Calculated properties

At the HSE level, the (001) face of CaIn2Ir4Sn4 intermetallic (space group I-42m) (4.8 Å slab) (remark: doubtful: it includes the strain energy of another functional's geometry) shows a surface energy of 1.52 J/m2. At the GGA-PBEsol level, a neutral missing magnesium atom (v_Mg) in MgPt2Ni intermetallic (space group P4/mmm) (supercell size: 32 atoms) shows a density of states within about 0.4 eV of the Fermi level of 0.992 states/eV per atom, a spin polarisation near the Fermi level of -9.92 % and a largest spin moment on one atom of 0.456 μB. According to HSE, neutral hydrogen at an interstitial site (H_i) in Ba5InAl5 intermetallic (space group P-6m2) (supercell size: 33 atoms) has a density of states within about 0.4 eV of the Fermi level of 0.490 states/eV per atom. At the r²SCAN level, a (001)-oriented slab of Ti2MoGe2Si4 (~13 Å thick, indexed on the ordered crystal's axes, outermost Si replaced by Ni) shows a density of states within about 0.2 eV of the Fermi level of 0.827 states/eV per atom. At the GGA-PBEsol level, Cu5Pt3Ni6 intermetallic (space group Cm) shows a density of 12.57 g/cm³, a mean distance to the nearest neighbour of 2.469 Å, a lattice constant a of 24.82 Å, a lattice constant b of 2.618 Å, a lattice constant c of 5.133 Å and a β of the conventional cell of 95.91 °. At the HISS level, the (100) face of barium iron silicide BaFeSi3 (space group I4mm) (12.7 Å slab) (remark: doubtful) shows a work function of 3.07 eV. According to GGA-PBEsol, the barium ruthenium oxide BaRuO4 (space group P2_1/c) has a largest spin moment on one atom of 0.855 μB. At the optPBE-vdW level, the (11-20) face of titanium ruthenium aluminum nitride Ti4RuAlN2 (space group P-6m2) (7.3 Å slab) shows a work function of 3.69 eV.